Q: What does ωB97M-V/C-PCM//B3LYP-D4 give for the aqueous cleavage of the Si-N bond of Si(NH2)3-NH2 (a cluster model of silicon nitride) by water (helped by NH4⁺) (3 additional explicit H₂O, etchant at 1 mol L⁻¹, associative reaction path) (remark: this method missed its lab check; the change with temperature is unreliable; ωB97M-V's Si-N barriers are far below those from measured etch rates)?
A: The log₁₀(k_TST/s⁻¹) per bond (80 °C, [etchant] = 1 M) is 3.8.

Q: What does PBE0-D3(BJ)/SMD//B3LYP-D4 give for the aqueous cleavage of the Si-C bond of Si(OH)3-CH2Cl (a cluster model of a low-k film, as made or after a plasma) by OH⁻ (3 further explicit waters, etchant at 1 mol/L, associative path) (remark: this method missed its lab check; the change with temperature is unreliable)?
A: The log₁₀(k_TST/s⁻¹) per bond (80 °C, [etchant] = 1 M) is -2.1.

Task: estimate the ωB97M-V/C-PCM//B3LYP-D4 result for GaCl₂(H₂O)–AsH₂ + H₃O⁺(aq) (Ga–As acid hydrolysis, GaAs cluster model) (hydrolytic pathway, 1 M etchant, 3 added explicit waters) (remark: this method missed its lab check; the change with temperature is unreliable; the metal has fewer neighbors than in many solids, so may react far more easily than its film; the metal may hold too few waters; ωB97M-V's barriers on metals are below measured ones).
Answer: log₁₀(k_TST/s⁻¹) per bond (80 °C, [etchant] = 1 M) -0.1 and log₁₀(k_TST/s⁻¹) per bond (160 °C, [etchant] = 1 M) 0.4

Q: What does ωB97M-V/C-PCM//B3LYP-D4 give for the HCl-assisted oxidation by H₂O₂ in water of the Si-Ge bond in a Si(GeH₃)(OH)₂-GeH₃ cluster representing SiGe (3 additional explicit water molecules, 1 M preassociated etchant, stepwise oxidation) (remark: this method missed its lab check; the change with temperature is unreliable; ωB97M-V's barriers for Ge and SiGe are far above those from measured etch rates)?
A: The log10 of the reaction rate per bond in 1/s from the Eyring equation at 80 °C with the preassociated etchant complex at 1 M is -2.8.

Q: What does DLPNO-CCSD(T)/CBS//B3LYP-D4 plus ωB97M-V/SMD solvation give for Si-O bond breaking by F⁻(aq) in SiO₂ modeled as a Si(OSiH₃)₂(OH)-OH cluster (3 additional explicit H₂O, etchant at 1 mol L⁻¹, associative reaction path) (remark: this method missed its lab check; the change with temperature is unreliable)?
A: The log₁₀(k_TST/s⁻¹) per bond (80 °C, [etchant] = 1 M) is -3.1.

Q: What does LC-ωPBE-D3(BJ)/SMD//B3LYP-D4 give for OH⁻-induced rupture of the Ge–Ge bond in the model SiGe cluster GeH(SiH₃)₂-GeH₃ in water (with 3 extra water molecules treated explicitly, 1 mol L⁻¹ etchant, direct pathway involving no adduct) (remark: this method missed its lab check; the change with temperature is unreliable; ωB97M-V's barriers for Ge and SiGe are far above those from measured etch rates)?
A: The log₁₀(k_TST/s⁻¹) per bond (80 °C, [etchant] = 1 M) is -7.3.

Task: estimate the PBE0-D3(BJ)/SMD//B3LYP-D4 result for Si-Ge bond breaking by H2O, with assistance from NH₃, in the water-solvated SiH₂(GeH₃)-GeH₃ cluster model of SiGe (with 3 extra water molecules treated explicitly, 1 mol L⁻¹ etchant, direct pathway involving no adduct) (remark: this method missed its lab check; the change with temperature is unreliable; ωB97M-V's barriers for Ge and SiGe are far above those from measured etch rates).
Answer: log₁₀(k_TST/s⁻¹) per bond (80 °C, [etchant] = 1 M) 0.6

Q: What does r2SCAN-D4/SMD//B3LYP-D4 give for the aqueous cleavage of the Si-O bond of Si(OH)-O at a corner of the prism Si6O9, on the edge between its two triangles, whose other corners bear H (a cluster model of SiO2) by water (3 further explicit waters, in pure water, associative path) (remark: this method missed its lab check; the change with temperature is unreliable)?
A: The log10(k_Eyring/s⁻¹) per bond at 80 °C in pure water is -1.1 and the log10(k_Eyring/s⁻¹) per bond at 160 °C in pure water is -0.2.